DFT results

BaMg2P2 (#62) by HSEsol => net magnetic moment 0.00 μB/atom
PtSi2As4 (P-1) by r²SCAN+rVV10 => net magnetic moment 0.00 μB/atom
Ta6BiSb (#200) by DFT (r2SCAN) => net magnetic moment 0.00 μB/atom
K2CaCdSb2 (#26) by r²SCAN+rVV10 => net magnetic moment 0.00 μB/atom
Mn2Al3Si2 (I4/mmm) by DFT (r2SCAN) => net magnetic moment 0.00 μB/atom
K2Mn7Fe4O20(OH)2 (#2) by r²SCAN+U (remark: the magnetic order is undecided) => net magnetic moment 0.03 μB/atom
MgScZrN3 (R3m) by DFT (r2SCAN) => net magnetic moment 0.00 μB/atom
NiTi5P2S4 (#51) by DFT (r2SCAN) (remark: the magnetic order is undecided) => net magnetic moment 0.06 μB/atom
BaRh2Ge2As4 (#164) by DFT (r2SCAN) => net magnetic moment 0.00 μB/atom
indium antimonide (InSb) (#166) by r²SCAN+rVV10 => net magnetic moment 0.00 μB/atom
GaSnSe2 (P3m1) by rev-vdW-DF2 => net magnetic moment 0.00 μB/atom
Cu6ZnSn (#2) by DFT (r2SCAN) => net magnetic moment 0.00 μB/atom
La2MoO6 (#2) by DFT (r2SCAN) => net magnetic moment 0.00 μB/atom
Al2TiTe5 (#156) by r²SCAN+rVV10 => net magnetic moment 0.00 μB/atom
TbTiVN4 (#33) by DFT (r2SCAN) (remark: 4f moments left out) => net magnetic moment 0.00 μB/atom
InAlSn (#143) by DFT (r2SCAN) => net magnetic moment 0.00 μB/atom
Bi2IrTe5 (#2) by r²SCAN+rVV10 => net magnetic moment 0.00 μB/atom
FeSc3O6 (#5) by r²SCAN+U => net magnetic moment 0.00 μB/atom
CuGeC (P3) by DFT (r2SCAN) => net magnetic moment 0.00 μB/atom
SrAg3GaSe4 (Pnna) by DFT (r2SCAN) => net magnetic moment 0.00 μB/atom
CoFeSe3 (C2/m) by r²SCAN+rVV10 (remark: the magnetic order is undecided) => net magnetic moment 0.26 μB/atom
Ti2TaS5 (P3m1) by r²SCAN+rVV10 (remark: the magnetic order is undecided) => net magnetic moment 0.03 μB/atom
YInTeSe (#160) by rev-vdW-DF2 => net magnetic moment 0.00 μB/atom
GeSbBr8 (#2) by r²SCAN+rVV10 => net magnetic moment 0.00 μB/atom